Computed values

PBE+U run on KFeSnO₄ (Pnma) finished: maximum site-projected spin moment = 4.210 Bohr magnetons